{"compound": "bare Cu(111) slab", "system": "Cl atom (in Cl3MoO; bonded to Mo, and to Cu of the surface; one of 2 alike) of the adsorbed product of the step MoOCl4 → MoOCl3* + Cl*, coverage 1.14 per nm²", "method": "PBEsol ΔSCF on r²SCAN+rVV10 geometries", "remark": "not checked against measurements; may be in another magnetic state; the product may have lower forms", "Cl 2p3/2 binding energy shift relative to Cl bonded to Mo in gas-phase MoOCl4 (work function of the adsorbate-free surface added) [eV]": -2.53}
{"compound": "bare Si(100) slab with p(2×2) dimer buckling", "system": "Cl atom (bonded to Si of the surface; one of 2 alike) of reacted MoOCl4 (split into Cl2MoO (on Si) and 2 × Cl (on Si)), coverage 0.85 per nm²", "method": "PBEsol ΔSCF on r²SCAN+rVV10 geometries", "remark": "not checked against measurements; other products may be lower", "Cl 2p3/2 BE shift (reference: Cl attached to Mo in MoOCl4 vapor) [eV]": -1.85}
{"compound": "bare β-Si3N4(0001)", "system": "Cl atom (in Cl3Si; bonded to Si, and to Si of the surface) of reacted SiCl4 (split into Cl3Si (on N and Si) and Cl (on Si)), coverage 0.67 per nm²", "method": "HSE06 ΔSCF on r²SCAN+rVV10 geometries", "remark": "not checked against measurements; the surface is metastable, as it has a lower form; other products may be lower", "Cl 2p3/2 BE shift (reference: Cl attached to Si in SiCl4 vapor) [eV]": -0.07}
{"compound": "Mo(110) surface with a 1/2 ML (2×1) oxygen overlayer in threefold sites", "system": "Cl atom (in Cl3Hf; bonded to Hf, and to Mo of the surface) of the adsorbed product of the step HfCl4 → HfCl3* + Cl*, coverage 0.89 per nm²", "method": "PBEsol ΔSCF on r²SCAN+rVV10 geometries", "remark": "not checked against measurements; the product may have lower forms", "Cl 2p3/2 binding energy shift relative to Cl bonded to Hf in gas-phase HfCl4 (work function of the adsorbate-free surface added) [eV]": -1.82}
{"compound": "amorphous InGaZnO4 with 6.9 OH groups/nm²", "system": "Cl atom (in ClMoO2; bonded to Mo; accepting an H bond from O) of the adsorbed product of the step O-H* + MoO2Cl2 → O-MoO2Cl* + HCl, coverage 0.86 per nm²", "method": "r²SCAN ΔSCF on r²SCAN+rVV10 geometries", "remark": "not checked against measurements; one small patch, and a learned potential made the glass; the surface is metastable, as it has a lower form; the product may have lower forms", "Cl 2p3/2 BE shift (reference: Cl attached to Mo in MoO2Cl2 vapor) [eV]": -2.22, "initial-state component of the Cl 2p3/2 binding energy shift with respect to Cl bound to Mo in gaseous MoO2Cl2 [eV]": -1.15, "screening contribution to the Cl 2p3/2 binding energy shift with respect to Cl bound to Mo in gaseous MoO2Cl2 [eV]": -1.07}
{"compound": "bare Ir(111) slab", "system": "Cl atom (bonded to Si, and to Ir of the surface; Cl-Si 2.18 Å, Cl-surface Ir 2.49 Å) of intact adsorbed SiHCl3, coverage 0.98 per nm²", "method": "PBEsol ΔSCF on r²SCAN+rVV10 geometries", "remark": "not checked against measurements; partly dissociated, with a bond stretched by over 18%; at best metastable, as a reacted form is lower", "Cl 2p3/2 binding energy shift relative to Cl bonded to Si in gas-phase SiHCl3 (work function of the adsorbate-free surface added) [eV]": -1.97}
{"compound": "Ru(0001), with a quarter layer of O in hcp hollows (2×2)", "system": "Cl atom (bonded to Si, and to Ru of the surface) of intact adsorbed SiCl4, coverage 0.99 per nm²", "method": "PBEsol ΔSCF on r²SCAN+rVV10 geometries", "remark": "not checked against measurements; at best metastable, as a reacted form is lower", "Cl 2p3/2 binding energy shift relative to Cl bonded to Si in gas-phase SiCl4 (work function of the adsorbate-free surface added) [eV]": -1.26}
{"compound": "amorphous SiO2 surface with Si-CH3 species at an areal density of 4.1 nm⁻²", "system": "Cl atom (bonded to Ta; Cl-Ta 2.25 Å) of intact adsorbed TaCl5, coverage 0.69 per nm²", "method": "HSE06 ΔSCF on r²SCAN+rVV10 geometries", "remark": "not checked against measurements; one small patch, and a learned potential made the glass", "Cl 2p3/2 XPS chemical shift with respect to the Cl atom of gas-phase TaCl5 that is bound to Ta and lies 2.27 Å from its non-hydrogen neighbour [eV]": -1.34}